{"compound": "NbO2I", "system": "Br dopant on an I site (BrI) in a sheet, dopant: Br, 25%", "method": "DFT-HSE06", "z_max − z_min of the atomic positions [Å]": 7.338, "⟨d⟩ from the doped site to its 3 NNs [Å]": 2.767, "change in the in-plane area per atom [%]": -0.856}
{"compound": "SrLu2O4", "space_group": "I41/amd", "system": "Cl dopant on an O site (ClO), 1-in-16 replacement", "method": "DFT-r2SCAN", "a-axis lattice constant [Å]": 6.878, "lattice constant c [Å]": 9.733, "⟨d⟩ from the doped site to its 4 NNs [Å]": 2.763, "volumetric strain based on volume per atom [%]": 2.972}
{"compound": "Y2Pd2In", "space_group": "P4/mbm", "method": "MS-B86bl", "remark": "doubtful", "DOS within ~0.2 eV of EF [states/eV per atom]": 0.467}
{"compound": "Rh3Zn2Sb", "space_group": "P-3m1", "system": "(11-20) surface, 6.5 Å film", "method": "SCAN+rVV10", "DOS within ~0.2 eV of EF [states/eV per atom]": 0.563}
{"compound": "La2Rh2Au", "space_group": "P4/mbm", "method": "MS-PBEl", "DOS within ~0.4 eV of EF [states/eV per atom]": 0.601}
{"compound": "Mg5VO6", "space_group": "C2/m", "system": "(010)-oriented surface, slab thickness = 13.4 Å", "method": "HSEsol", "calculated energy gap [eV]": 0.00}
{"compound": "Al3B3As4Sb2", "space_group": "P3m1", "system": "P dopant on an As site (PAs) (site 2 of 4), 1-in-12 replacement", "method": "DFT (LDA)", "remark": "doubtful: it includes the strain energy of another functional's geometry", "energy of substitution [eV]": -0.01}
{"compound": "MgHf4TiNi6", "space_group": "Imm2", "method": "MACE-MPA-0 (machine-learned potential)", "formation energy per atom [eV per atom]": -0.42}